According to DFT-HSE06, TlPH2Se2 in C2/m has a calculated layer band gap of 2.60 eV.

According to DFT-HSE06, F on O's site next to interstitial H in monoclinic ZrO2 in P21/c (remark: shallow levels aren't counted) has a highest stable charge of 2 e and a lowest stable charge of 0 e.

According to r²SCAN+rVV10, the (100) surface of Zr2SeS3 in C2/m (ending in Se over 3 S) has an outer atoms move out from slab middle (Se) of 0.06 Å.

At the DFT-r2SCAN level, a random alloy of Ti0.625Zr0.375O2 in Pbca shows a volume of 11.7 Å³ per atom.

According to DFT-HSE06, interstitial Bi in Bi14O16(SeO4)5 in C2 has a transition level above valence band (+3/+1) of 2.43 eV and a transition level below conduction band (+3/+1) of 1.43 eV.

At the PBE0 level, Si on the Hf site adjacent to Sr on the Hf site in orthorhombic hafnium dioxide (HfO2) in Pca21, no. 29 (remark: the host may rearrange around Si_Hf–Sr_Hf(0)) shows a binding energy (positive if they attract) (Si_Hf(0) + Sr_Hf(0) → Si_Hf–Sr_Hf(0)) of 1.76 eV.

At the DFT-r2SCAN level, a (101)-oriented tetragonal RhAuIn4 surface in P4/mmm, no. 123 (In-terminated, with In and RhAu beneath) shows a tensile surface stress averaged over directions of 0.7 N/m.

At the r²SCAN+rVV10 with HSE06 band edges level, interstitial H in In4AsP3 in P-43m (in the growth that favours it most) (remark: further charges may be stable) shows a formation energy with Fermi level in mid gap of 1.47 eV.

At the DFT-HSE06 level, C on the O site adjacent to Ge on the In site in bixbyite indium sesquioxide (remark: the host may rearrange around C_O–Ge_In(+5); C_O–Ge_In(+5) may not be converged) shows a metastable transition level above valence band (+6/+5) of 0.50 eV, a metastable transition level below conduction band (+6/+5) of 2.10 eV, a metastable transition level above valence band (+5/+4) of 1.81 eV and a metastable transition level below conduction band (+5/+4) of 0.80 eV.

According to DFT-r2SCAN, Al and Ba on each other's sites in orthorhombic Ba3Al2F12 in Pnnm, no. 58 (charge: 0) (remark: ends as another defect, in which an exchanged atom lies far from the site that it was given) has an energy to exchange two nearby atoms of 3.49 eV.

At the DFT-r2SCAN level, a (100)-oriented tetragonal La3Ag surface in P4/mmm, no. 123 (terminated by 2 La, with LaAg beneath and, on the other side, LaAg-terminated, with 2 La beneath) shows a mean surface energy of 0.85 J/m² and a mean tensile surface stress averaged over directions of 0.7 N/m.

At the r²SCAN+rVV10 level, a (001)-oriented tetragonal Al2GeTe surface in I-42d, no. 122 (terminated by a half layer of Al, with GeTe beneath, from the bulk band edges) shows an ionization potential of 5.09 eV.